Computed values

1. Fe3CoNi4B4 in Amm2: DFT-r2SCAN heat of formation -0.22 eV/atom
2. CoCu in Pmmn, (001) surface, 20.1 Å film: DFT-PBEsol workfunction 4.47 eV